Simulation summary

compound, method, remark, calculated Tauc gap [eV], refractive index at 633 nm
amorphous Si73Y27 oxynitride with 48% N, r²SCAN with HSE06's shift, a learned potential made the glass, 4.661, 1.919
"glassy silicon calcium oxynitride (Ca/(Si+Ca) = 0.17, N/(N+O) = 0.05)", r²SCAN with HSE06's shift, a learned potential made the glass, 6.587, 1.539